compound	symmetry	case	theory	remark	result
amorphous In-Ga-Zn-O (In:Ga:Zn = 2:1:2)	-	random atom, defect-free	r2SCAN ΔSCF	not checked against measurements; a learned potential made the glass	In 3d core-level binding energy shift relative to the In average in the defect-free film (maximum over 8 sites) 0.21 eV; In 3d XPS BE shift variability between sites (1 SD, n = 8) 0.22 eV; O 1s ⟨ΔEb⟩ over 32 sites (zero at the mean O binding energy of the film without defects) -0.09 eV; O 1s chemical shift with respect to the average O 1s binding energy in the defect-free film, lowest of 32 sites -0.70 eV; O 1s core-level binding energy shift relative to the O average in the defect-free film (maximum over 32 sites) 0.52 eV; O 1s XPS BE shift variability between sites (1 SD, n = 32) 0.32 eV
bixbyite In2O3	Ia-3	Mo on In's site, charge +3, on the In site with 6 O at 2.13 to 2.23 Å, atom: In with 6 O at 2.13 to 2.42 Å, 3.5 Å from the defect	PBEsol ΔSCF on r2SCAN geometries	such values missed their lab check, which had only other elements	In 3d core-level shift relative to the same site in the perfect crystal 1.13 eV; ΔEB(In 3d) relative to the perfect-crystal In site average 1.09 eV
non-crystalline InGaZnO4 formed by cooling at 3 kelvin per picosecond	-	In atom (neighbours O at 2.08, 2.08, 2.18, 2.18 and 2.25 Å; nearest metal Zn at 2.96 Å; 3.48 Å from the defect) at an O vacancy (charge +2; the missing O was bonded to 2 In and 1 Ga; nearest metals In at 2.5 Å, In at 2.6 Å, Ga at 2.6 Å, Ga at 3.2 Å and Zn at 3.2 Å)	r2SCAN ΔSCF	not checked against measurements; a learned potential made the glass; without the cell's charged background, about 0.2 eV higher per unit of positive charge	indium 3d core-level binding energy minus its mean value in the film without defects 0.05 eV
amorphous In-Ga-Zn-O (In:Ga:Zn = 4:2:3)	-	In atom (with a share of the trapped electrons; neighbours O at 2.12, 2.23 and 2.30 Å; nearest metal In at 2.99 Å; 3.58 Å from the defect) at an O vacancy holding one H (charge -1; as H on metal; the missing O was bonded to 1 In, 1 Ga and 2 Zn; nearest metals Ga at 1.7 Å, Zn at 2.1 Å, In at 2.5 Å, Zn at 2.9 Å and Zn at 3.5 Å)	r2SCAN ΔSCF	not checked against measurements; a learned potential made the glass; it may ionize in a larger cell; metals trap two of the electrons, and in HSE06 such forms are almost never as stable as charge +1; without the cell's charged background, about 0.2 eV higher per unit of positive charge	indium 3d core-level binding energy minus its mean value in the film without defects -0.23 eV
amorphous In-Ga-Zn-O (In:Ga:Zn = 5:1:3)	-	In atom (with a share of the trapped electrons; neighbours O at 2.20, 2.22, 2.23 and 2.25 Å; nearest metal In at 2.91 Å; 1.82 Å from the defect) at an O vacancy holding one H (charge -1; as H on metal; the missing O was bonded to 2 In, 1 Ga and 1 Zn; nearest metals In at 1.8 Å, In at 1.9 Å, In at 2.7 Å, In at 3.3 Å and Ga at 3.6 Å)	HSE06 ΔSCF on r2SCAN geometries	not checked against measurements; a learned potential made the glass; it may ionize in a larger cell; metals trap two of the electrons, and in HSE06 such forms are almost never as stable as charge +1; without the cell's charged background, about 0.2 eV higher per unit of positive charge	indium 3d core-level binding energy minus its mean value in the film without defects -0.36 eV
amorphous In-Ga-Zn-O (In:Ga:Zn = 3:2:1)	-	In atom (with a share of the trapped electrons; neighbours O at 2.10, 2.27, 2.30, 2.39 and 2.47 Å; nearest metal In at 2.89 Å; 2.82 Å from the defect) at interstitial H (charge -1; as a hydroxyl; nearest metals Ga at 2.3 Å, Zn at 2.5 Å, Ga at 2.6 Å, In at 2.8 Å and In at 2.8 Å)	HSE06 ΔSCF on r2SCAN geometries	not checked against measurements; a learned potential made the glass; metals trap two of the electrons, and in HSE06 such forms are almost never as stable as charge +1; includes a lasting rearrangement of the glass; without the cell's charged background, about 0.2 eV higher per unit of positive charge	indium 3d core-level binding energy minus its mean value in the film without defects -0.21 eV
zinc-blende indium monophosphide	-	phosphorus-site vacancy (V_P), charge -1, atom: In with 4 P at 2.55 to 2.58 Å, 5.0 Å from the defect	r2SCAN ΔSCF	such values missed their lab check, which had only other elements; one k-point can split like atoms by about 0.3 eV	ΔEB(In 3d) relative to the perfect crystal -0.30 eV; initial-state component of the indium 3d XPS chemical shift, referenced to the defect-free host -0.29 eV; final-state contribution to the In 3d core-level shift relative to the perfect crystal -0.01 eV
amorphous In-Ga-Zn-O (In:Ga:Zn = 2:2:1)	-	In atom (neighbours O at 2.11, 2.13, 2.21, 2.22, 2.39 and 2.40 Å; nearest metal Ga at 3.10 Å), defect-free, quenched sample 3	HSE06 ΔSCF on r2SCAN geometries	not checked against measurements; a learned potential made the glass	indium 3d core-level binding energy minus its mean value in the film without defects 0.25 eV
a-In-Zn-O (cation ratio In:Zn = 1:2)	-	In atom (with a share of the trapped electrons; neighbours O at 2.17, 2.19, 2.28, 2.28 and 2.41 Å; nearest metal Zn at 2.83 Å; 2.04 Å from the defect) at an O vacancy (charge 0; the missing O was bonded to 2 In and 3 Zn; nearest metals Zn at 2.0 Å, In at 2.0 Å, Zn at 2.1 Å, In at 2.2 Å and Zn at 2.5 Å)	HSE06 ΔSCF on r2SCAN geometries	not checked against measurements; a learned potential made the glass; it may ionize in a larger cell	indium 3d core-level binding energy minus its mean value in the film without defects -0.76 eV
a-In-Zn-O (cation ratio In:Zn = 1:1)	-	In atom (with a share of the trapped electrons; neighbours O at 2.13, 2.15 and 2.25 Å; nearest metal Zn at 2.82 Å; 5.15 Å from the defect) at an O vacancy holding one H (charge -1; as H on metal; the missing O was bonded to 2 In and 1 Zn; nearest metals In at 1.9 Å, Zn at 2.1 Å, In at 2.2 Å, In at 3.2 Å and Zn at 3.6 Å)	HSE06 ΔSCF on r2SCAN geometries	not checked against measurements; a learned potential made the glass; the structure isn't a minimum in HSE06; it may ionize in a larger cell; metals trap two of the electrons, and in HSE06 such forms are almost never as stable as charge +1; without the cell's charged background, about 0.2 eV higher per unit of positive charge	indium 3d core-level binding energy minus its mean value in the film without defects -0.63 eV
amorphous In-Ga-Zn oxide (In:Ga:Zn = 2:1:1)	-	In atom (with a share of the trapped electrons; neighbours O at 2.15, 2.20, 2.31 and 2.42 Å; nearest metal In at 2.81 Å; 1.83 Å from the defect) at an O vacancy (charge 0; the missing O was bonded to 2 In and 2 Zn; nearest metals In at 1.3 Å, In at 1.8 Å, Zn at 2.3 Å, Zn at 2.7 Å and Ga at 3.5 Å)	HSE06 ΔSCF on r2SCAN geometries	not checked against measurements; a learned potential made the glass; includes a lasting rearrangement of the glass	indium 3d core-level binding energy minus its mean value in the film without defects 0.13 eV
amorphous In-Ga-Zn-O (In:Ga:Zn = 4:1:1)	-	In atom (neighbours O at 2.07, 2.11, 2.13, 2.19 and 2.27 Å; nearest metal In at 3.13 Å; 3.12 Å from the defect) at interstitial H (charge +1; as a hydroxyl; nearest metals In at 2.7 Å, In at 2.8 Å, In at 2.9 Å, In at 3.0 Å and In at 3.1 Å)	HSE06 ΔSCF on r2SCAN geometries	not checked against measurements; a learned potential made the glass; includes a lasting rearrangement of the glass; without the cell's charged background, about 0.2 eV higher per unit of positive charge	indium 3d core-level binding energy minus its mean value in the film without defects -0.40 eV
amorphous In-Ga-Zn-O (In:Ga:Zn = 1:1:2)	-	In atom (with a share of the trapped electrons; neighbours O at 2.19, 2.22, 2.23 and 2.42 Å; nearest metal Zn at 2.85 Å; 3.47 Å from the defect) at an O vacancy holding one H (charge -1; as H on metal; the missing O was bonded to 1 In, 1 Ga and 2 Zn; nearest metals Zn at 2.0 Å, Ga at 2.0 Å, In at 2.1 Å, Zn at 2.3 Å and Zn at 3.4 Å)	HSE06 ΔSCF on r2SCAN geometries	not checked against measurements; a learned potential made the glass; it may ionize in a larger cell; metals trap two of the electrons, and in HSE06 such forms are almost never as stable as charge +1; without the cell's charged background, about 0.2 eV higher per unit of positive charge	indium 3d core-level binding energy minus its mean value in the film without defects -0.63 eV
amorphous In-Ga-Zn-O (In:Ga:Zn = 1:3:2)	-	In atom (with a share of the trapped electrons; neighbours O at 2.28, 2.31, 2.48 and 2.55 Å; nearest metal Zn at 3.18 Å; 3.47 Å from the defect) at interstitial H (charge -1; as a hydroxyl; nearest metals Zn at 2.2 Å, Ga at 2.5 Å, Ga at 2.7 Å, In at 2.8 Å and Ga at 3.0 Å)	HSE06 ΔSCF on r2SCAN geometries	not checked against measurements; a learned potential made the glass; it may ionize in a larger cell; metals trap two of the electrons, and in HSE06 such forms are almost never as stable as charge +1; includes a lasting rearrangement of the glass; without the cell's charged background, about 0.2 eV higher per unit of positive charge	indium 3d core-level binding energy minus its mean value in the film without defects -0.94 eV
a-In-Zn-O (cation ratio In:Zn = 2:1)	-	In atom (neighbours O at 2.02, 2.05, 2.09 and 2.13 Å; nearest metal In at 3.22 Å; 2.42 Å from the defect) at an O vacancy (charge +2; the missing O was bonded to 3 In; nearest metals In at 2.2 Å, In at 2.4 Å, In at 2.6 Å, In at 3.2 Å and Zn at 3.3 Å)	r2SCAN ΔSCF	not checked against measurements; a learned potential made the glass; without the cell's charged background, about 0.2 eV higher per unit of positive charge	indium 3d core-level binding energy minus its mean value in the film without defects 0.40 eV
amorphous In-Ga-Zn-O (In:Ga:Zn = 3:1:2)	-	In atom (with a share of the trapped electrons; neighbours O at 2.10, 2.12, 2.29 and 2.55 Å; nearest metal In at 2.84 Å; 2.72 Å from the defect) at interstitial H (charge -1; as a hydroxyl; nearest metals Ga at 2.4 Å, In at 2.6 Å, Zn at 2.7 Å, In at 2.7 Å and In at 2.9 Å)	LAK ΔSCF on r2SCAN geometries	not checked against measurements; a learned potential made the glass; metals trap two of the electrons, and in HSE06 such forms are almost never as stable as charge +1; includes a lasting rearrangement of the glass; without the cell's charged background, about 0.2 eV higher per unit of positive charge	indium 3d core-level binding energy minus its mean value in the film without defects -0.10 eV
amorphous In-Ga-Zn-O (In:Ga:Zn = 10:1:1)	-	In atom (with a share of the trapped electrons; neighbours O at 2.11, 2.14, 2.24, 2.29 and 2.31 Å; nearest metal In at 2.88 Å; 1.91 Å from the defect) at an O vacancy (charge 0; the missing O was bonded to 3 In; nearest metals In at 1.3 Å, In at 1.9 Å, In at 2.5 Å, In at 3.6 Å and In at 3.6 Å)	HSE06 ΔSCF on r2SCAN geometries	not checked against measurements; a learned potential made the glass; includes a lasting rearrangement of the glass	indium 3d core-level binding energy minus its mean value in the film without defects -0.44 eV
amorphous In-Ga-Zn-O (In:Ga:Zn = 5:1:6)	-	In atom (neighbours O at 2.05, 2.13, 2.14, 2.18 and 2.19 Å; nearest metal Ga at 3.05 Å; 3.72 Å from the defect) at interstitial H (charge +1; as a hydroxyl; nearest metals Zn at 2.4 Å, Zn at 2.4 Å, In at 2.5 Å, Zn at 2.8 Å and In at 2.9 Å)	LAK ΔSCF on r2SCAN geometries	not checked against measurements; a learned potential made the glass; without the cell's charged background, about 0.2 eV higher per unit of positive charge	indium 3d core-level binding energy minus its mean value in the film without defects 0.08 eV
amorphous In-Ga-Zn-O (In:Ga:Zn = 1:1:4)	-	In atom (with a share of the trapped electrons; neighbours O at 2.21, 2.26, 2.31 and 2.65 Å; nearest metal Zn at 2.97 Å; 2.1 Å from the defect) at an O vacancy holding one H (charge -1; as H on metal; the missing O was bonded to 1 In, 1 Ga and 1 Zn; nearest metals Ga at 2.0 Å, In at 2.1 Å, Zn at 2.4 Å, In at 3.2 Å and Zn at 3.5 Å)	LAK ΔSCF on r2SCAN geometries	not checked against measurements; a learned potential made the glass; it may ionize in a larger cell; metals trap two of the electrons, and in HSE06 such forms are almost never as stable as charge +1; without the cell's charged background, about 0.2 eV higher per unit of positive charge	indium 3d core-level binding energy minus its mean value in the film without defects -0.97 eV
a-In-Ga-O (cation ratio In:Ga = 1:2)	-	In atom (neighbours O at 2.10, 2.14, 2.15 and 2.29 Å; H at 1.85 Å; nearest metal Ga at 3.08 Å; 1.85 Å from the defect) at an O vacancy holding one H (charge +1; as H on metal; the missing O was bonded to 2 In and 2 Ga; nearest metals Ga at 1.8 Å, Ga at 2.2 Å, In at 2.3 Å, In at 2.7 Å and Ga at 3.5 Å)	LAK ΔSCF on r2SCAN geometries	not checked against measurements; a learned potential made the glass; includes a lasting rearrangement of the glass; without the cell's charged background, about 0.2 eV higher per unit of positive charge	indium 3d core-level binding energy minus its mean value in the film without defects 0.17 eV
amorphous In-Ga-Zn oxide (In:Ga:Zn = 1:2:1)	-	In atom (neighbours O at 2.11, 2.11, 2.13 and 2.17 Å; H at 1.88 Å; nearest metal Ga at 3.06 Å; 1.88 Å from the defect) at an O vacancy holding one H (charge +1; as H on metal; the missing O was bonded to 2 In and 1 Ga; nearest metals In at 2.0 Å, In at 2.1 Å, Ga at 3.0 Å, In at 3.3 Å and Zn at 3.3 Å)	LAK ΔSCF on r2SCAN geometries	not checked against measurements; a learned potential made the glass; without the cell's charged background, about 0.2 eV higher per unit of positive charge	indium 3d core-level binding energy minus its mean value in the film without defects 0.08 eV
a-In-Zn-O (cation ratio In:Zn = 5:1)	-	In atom (with a share of the trapped electrons; neighbours O at 2.16, 2.18, 2.18, 2.27 and 2.30 Å; nearest metal In at 3.08 Å; 2.84 Å from the defect) at interstitial H (charge -1; as a hydroxyl; nearest metals In at 2.7 Å, In at 2.8 Å, In at 2.8 Å, In at 2.8 Å and In at 2.9 Å)	HSE06 ΔSCF on r2SCAN geometries	not checked against measurements; a learned potential made the glass; metals trap two of the electrons, and in HSE06 such forms are almost never as stable as charge +1; includes a lasting rearrangement of the glass; without the cell's charged background, about 0.2 eV higher per unit of positive charge	indium 3d core-level binding energy minus its mean value in the film without defects -0.12 eV
amorphous In-Ga oxide (In:Ga = 1:1)	-	In atom (neighbours O at 2.09, 2.15, 2.17 and 2.24 Å; H at 1.90 Å; nearest metal In at 3.21 Å; 1.9 Å from the defect) at an O vacancy holding one H (charge -1; as H on metal; the missing O was bonded to 4 In; nearest metals In at 2.1 Å, In at 2.3 Å, In at 2.3 Å, In at 2.6 Å and Ga at 3.1 Å)	r2SCAN ΔSCF	not checked against measurements; a learned potential made the glass; it may ionize in a larger cell; metals trap two of the electrons, and in HSE06 such forms are almost never as stable as charge +1; without the cell's charged background, about 0.2 eV higher per unit of positive charge	indium 3d core-level binding energy minus its mean value in the film without defects -0.05 eV
a-In-Ga-O (cation ratio In:Ga = 2:1)	-	In atom (neighbours O at 2.09, 2.12, 2.17, 2.18, 2.19 and 2.26 Å; nearest metal Ga at 2.87 Å; 2.56 Å from the defect) at interstitial H (charge +1; as a hydroxyl; nearest metals In at 2.6 Å, In at 2.6 Å, In at 2.9 Å, In at 3.2 Å and Ga at 3.4 Å)	LAK ΔSCF on r2SCAN geometries	not checked against measurements; a learned potential made the glass; without the cell's charged background, about 0.2 eV higher per unit of positive charge	indium 3d core-level binding energy minus its mean value in the film without defects -0.21 eV